Calculated properties

compound; system; method; remark; result
amorphous indium zinc oxide with an atomic In:Zn ratio of 1:5; "O atom (bonded to 2 In and 2 Zn; to 2 In and 1 Zn without the defect; 3.79 Å from the defect) at an O vacancy with one H 4.0 Å away (charge -1; as H on metal; the missing O was bonded to 4 Zn; the metals nearest to the vacant site are In at 1.9 Å, Zn at 2.0 Å, Zn at 2.0 Å, Zn at 2.0 Å and In at 3.2 Å)"; r2SCAN; "such values missed their lab check; a learned potential made the glass; it may ionize in a larger cell; metals trap two of the electrons, and in HSE06 such forms are almost never as stable as charge +1; the sign means little, as η is near 1"; "C_Q(¹⁷O) 2.49 MHz; quadrupole asymmetry parameter η 0.92"
amorphous multicomponent oxide with In, Ga and Zn cations in a mole ratio of 1:4:1; "O atom (bonded to 3 Ga and 1 Zn; 2.35 Å from the defect) at interstitial H (charge -1; as H on metal; nearest metals In at 1.8 Å, Ga at 2.2 Å, Ga at 2.5 Å, Ga at 2.7 Å and In at 2.8 Å)"; HSE06 on r2SCAN geometries; "such values missed their lab check; a learned potential made the glass; usually not the lowest form at this charge; includes a lasting rearrangement of the glass"; C_Q(¹⁷O) -4.16 MHz
amorphous InGaZnO4 of low density (4.75 g/cm³); "O atom (bonded to 2 In and 1 Zn; 3.63 Å from the defect) at interstitial H (charge +1; as a hydroxyl; nearest metals Ga at 2.4 Å, Zn at 2.6 Å, In at 2.7 Å, Ga at 3.2 Å and Zn at 3.3 Å)"; r2SCAN; "such values missed their lab check; a learned potential made the glass; includes a lasting rearrangement of the glass"; "C_Q(¹⁷O) 2.80 MHz; quadrupole asymmetry parameter η 0.59"
amorphous gallium zinc oxide with an atomic Ga:Zn ratio of 5:1; "O atom (bonded to 3 Ga; 3.01 Å from the defect) at an O vacancy (charge 0; the missing O was bonded to 2 Ga and 1 Zn; nearest metals Ga at 1.6 Å, Ga at 1.6 Å, Zn at 2.3 Å, Ga at 2.9 Å and Ga at 3.2 Å)"; r2SCAN; "such values missed their lab check; a learned potential made the glass"; "C_Q(¹⁷O) 5.45 MHz; quadrupole asymmetry parameter η 0.42"
amorphous indium gallium oxide with an atomic In:Ga ratio of 1:1; "O atom (bonded to 3 In and 1 Ga; to 3 In without the defect; 2.46 Å from the defect) at interstitial H (charge -1; as H on metal; nearest metals Ga at 1.5 Å, Ga at 1.7 Å, Ga at 2.9 Å, In at 3.0 Å and In at 3.3 Å)"; LAK on r2SCAN geometries; "such values missed their lab check; a learned potential made the glass; usually not the lowest form at this charge"; C_Q(¹⁷O) 2.96 MHz
In2O3 in the amorphous phase; "O atom (bonded to 4 In; 2.66 Å from the defect) at an O vacancy holding one H (charge -1; as H on metal; the missing O was bonded to 3 In; nearest metals In at 1.7 Å, In at 1.9 Å, In at 2.2 Å, In at 3.3 Å and In at 3.7 Å)"; HSE06 on r2SCAN geometries; "such values missed their lab check; a learned potential made the glass; the structure isn't a minimum in HSE06; it may ionize in a larger cell; metals trap two of the electrons, and in HSE06 such forms are almost never as stable as charge +1"; C_Q(¹⁷O) 1.78 MHz
amorphous indium zinc oxide with an atomic In:Zn ratio of 1:1; O atom (bonded to 1 In and 3 Zn at 1.89 to 2.21 Å), defect-free, quenched sample 5; HSE06 on r2SCAN geometries; "such values missed their lab check; a learned potential made the glass"; C_Q(¹⁷O) 2.53 MHz
amorphous gallium zinc oxide with an atomic Ga:Zn ratio of 2:1; "O atom (bonded to 3 Ga; 2.53 Å from the defect) at an O vacancy (charge +2; the missing O was bonded to 2 Ga and 1 Zn; nearest metals Zn at 1.9 Å, Ga at 1.9 Å, Ga at 3.0 Å, Zn at 3.3 Å and Ga at 3.5 Å)"; HSE06 on r2SCAN geometries; "such values missed their lab check; a learned potential made the glass"; C_Q(¹⁷O) 6.57 MHz
amorphous indium gallium oxide with an atomic In:Ga ratio of 3:1; "O atom (bonded to 1 In and 2 Ga; 2.56 Å from the defect) at an O vacancy (charge 0; the missing O was bonded to 2 In and 2 Ga; nearest metals Ga at 1.7 Å, In at 2.3 Å, Ga at 2.4 Å, In at 2.5 Å and Ga at 3.5 Å)"; LAK on r2SCAN geometries; "such values missed their lab check; a learned potential made the glass; the structure isn't a minimum in HSE06; it may ionize in a larger cell; the sign means little, as η is near 1"; C_Q(¹⁷O) -4.67 MHz
amorphous indium zinc oxide with an atomic In:Zn ratio of 1:2; "O atom (bonded to 2 In and 2 Zn; 3.43 Å from the defect) at interstitial H (charge +1; as a hydroxyl; nearest metals Zn at 2.3 Å, In at 2.5 Å, In at 2.6 Å, In at 2.8 Å and In at 2.9 Å)"; HSE06 on r2SCAN geometries; "such values missed their lab check; a learned potential made the glass"; C_Q(¹⁷O) -2.29 MHz
amorphous In-Ga oxide (In:Ga = 1:5); O atom (bonded to 3 Ga at 1.86 to 2.32 Å), defect-free, quenched sample 5; r2SCAN; "such values missed their lab check; a learned potential made the glass; the sign means little, as η is near 1"; "C_Q(¹⁷O) 4.97 MHz; quadrupole asymmetry parameter η 0.94"
amorphous indium gallium oxide with an atomic In:Ga ratio of 1:2; O atom (bonded to 1 In and 2 Ga at 1.83 to 2.18 Å) (the higher in coupling of 2 such), defect-free, quenched sample 8; r2SCAN; "such values missed their lab check; a learned potential made the glass"; "C_Q(¹⁷O) 6.26 MHz; quadrupole asymmetry parameter η 0.64"